When the dissociation of adsorbed NH$_2$ to adsorbed NH and H on Sc/Si-terminated ScSi(010) (unit cell with c < a < b) is calculated with harmonic transition-state theory on optB88-vdW//rev-vdW-DF2 (remark: the same calculation in rev-vdW-DF2 missed its lab check on barriers), the log10 of the forward rate constant in s⁻¹ at 200 °C is -5.4, the log10 of the forward rate constant in s⁻¹ at 300 °C is -2.1, the log10 of the forward rate constant in s⁻¹ at 400 °C is 0.3 and the lg(k$_{rev}$/s⁻¹) at 300 °C, site-normalised, unit coverages is 1.6.

When an S atom (bonded to 2 C, and to Co of the surface) of intact adsorbed thiophene on clean (0001) surface of cobalt (1.19 nm⁻² coverage) is calculated with r2SCAN ΔSCF on r2SCAN+rVV10 geometries (remark: not checked against measurements; at best metastable, as a reacted form is lower), the core-level S 2p3/2 binding-energy shift (relative to S bonded to 2 C in gaseous thiophene, after adding the adsorbate-free surface's work function) is -1.37 eV, the initial-state part of the S 2p3/2 shift (relative to S bonded to 2 C in gaseous thiophene, after adding the adsorbate-free surface's work function) is 1.75 eV and the final-state (screening) part of the S 2p3/2 shift (relative to S bonded to 2 C in gaseous thiophene, after adding the adsorbate-free surface's work function) is -3.12 eV.

When antipolar orthorhombic (Pbca) ZrO2 with Al on 12.5% of the cation sites and compensating vacancies on 3.12% of the O sites, with the dopants clustered on neighbouring sites (stress-free, Zr28Al4O62 cell) is calculated with r2SCAN+rVV10 (remark: not checked against measurements), the energy relative to the polar o-phase (Pca2_1) is -5.6 meV per formula unit.

When the band of the Mo-O stretch of OH bonded to Mo (one mode per cell) at the reacting site after the step O-MoO2Cl* + H2O → O-MoO2(OH)* + HCl (earlier: MoO2Cl2 binds at O-H and loses Cl as HCl) on hydroxylated monoclinic HfO2(-111), with 2.3 terminal OH and 2.3 bridging OH per nm² (1.3 nm² cell) is calculated with PBEsol (remark: not checked against measurements; the product may have lower forms), the I$_{IR}$ per cell (E ⊥ surface) is 89 km/mol.